With r2SCAN+rVV10, we obtain for a loss peak (mostly the Ga-H stretch of GaH bonded to three N) in the infrared difference spectrum (after less before, reacting groups only, field normal to the surface, 20 cm-1 line width) of the step H* + H* → H2(g) (at two neighbouring top atoms (Ga-H and Ga-H); with H on three top atoms in four) on H-covered GaN(0001) (in-plane cell area of 1.0 nm²) (remark: the product may have lower forms) a harm. freq. of 1996 1/cm.
With G0W0 from r2SCAN + r2SCAN+rVV10 relaxation energies, we obtain for Ce on In's site in zinc-blende InP in F-43m (remark: less sure for a partly filled d or f shell; a doubtful quasiparticle; not converged with the cell's size; not checked against measurements) a (0/+) charge transition level above the VBM of 0.39 eV.
Calculations on the formation of Ta(CH3O)4(HCHO) and NH3 from Ta(CH3O)5 and NH2 via gas-phase abstraction with transition-state theory with Eckart tunneling on PBE0-D3(BJ)//ωB97X-D3(BJ) (remark: not checked against measurements; overstated, as the saddle lies below the reactants) yield a base-10 logarithm of the limiting high-pressure rate constant k∞ in cm³ molecule⁻¹ s⁻¹ at 100 °C of -9.6, a base-10 logarithm of the limiting high-pressure rate constant k∞ in cm³ molecule⁻¹ s⁻¹ at 200 °C of -10.3, a base-10 logarithm of the limiting high-pressure rate constant k∞ in cm³ molecule⁻¹ s⁻¹ at 300 °C of -10.9 and a base-10 logarithm of the limiting high-pressure rate constant k∞ in cm³ molecule⁻¹ s⁻¹ at 400 °C of -11.3.
Calculations on a PKA on the O sublattice of IGZO (InGaZnO4) (layered Ga/Zn-ordered phase, b < a < c, coordinated to 1 Ga + 3 In, 182 atoms, T = 0 K, direction about 3° from [001] at 56° to the closest bond, passing 1.7 Å from the O atom 4.5 Å along the path, one run at 15.7 eV recoil) with r2SCAN molecular dynamics (remark: may be off, as a trajectory didn't conserve energy well) yield a potential energy increase ΔU with respect to the ideal lattice after 27.37 fs of 9.55 eV, a potential energy increase ΔU with respect to the ideal lattice after 43.29 fs of 11.63 eV, a potential energy increase ΔU with respect to the ideal lattice after 63.42 fs of 9.50 eV, a potential energy increase ΔU with respect to the ideal lattice after 94.01 fs of 10.85 eV, a potential energy increase ΔU with respect to the ideal lattice after 139.01 fs of 10.79 eV and a potential energy increase ΔU with respect to the ideal lattice after 210.26 fs of 10.02 eV.
Calculations on the band of the rock of CH3 bonded to Si (the 3rd highest in wavenumber of 3 such; one mode per cell) at the reacting site after the step O-H* + SiMe3(NMe2) → O-SiMe3* + HNMe2 on GaAs(110), with one OH on each top Ga and one H on each top As (1.4 nm² cell) with PBEsol (remark: not checked against measurements; the product may have lower forms; rough, from few k-points) yield a total in-plane IR intensity per cell (both components added) of 0.8 km/mol.
Calculations on Mg on B's site next to Mg on B's site in BN in F-43m (charge -1, spin 1/2, about C2v symmetry, nucleus: B with 4 N at 1.46 to 1.60 Å, 1.46 Å from the atom with the most spin, mean of 2 alike) with DD-PBE0 on HSE06 geometries (remark: the sign means little, as η is near 1) yield a nuclear quadrupole coupling constant of ¹¹B of -0.49 MHz.
Calculations on bulk GaN (P63mc) in which hafnium occupies 2.78% of the gallium positions (impurity density 1.2×10²¹ cm⁻³) (periodic charge-neutral doping, pristine r2SCAN lattice constants) with r2SCAN (remark: not checked against measurements) yield a SOC correction to EF − EC in a rigid-band model of the pristine host at equal electron density of 0.000 eV.
With LC-ωPBE-D3(BJ)/SMD//B3LYP-D4, we obtain for the aqueous cleavage of the Ga-O bond of Ga(OH)2(H2O)-OGa(OH)2(H2O) (a cluster model of Ga2O3) by oxalic acid (1 M etchant, 3 more waters treated explicitly, bond from the metal to the incoming group forms first) (remark: this method missed its lab check; no saddle was found, so a constrained structure stands in for it; includes the metal's uptake of water; the metal may hold too few waters; forms with a further bridge, which can be much lower, were left out) a free energy of the second transition state (formation of the Ga–O bond) relative to the isolated reactants at 25 °C of -26.4 kJ mol⁻¹.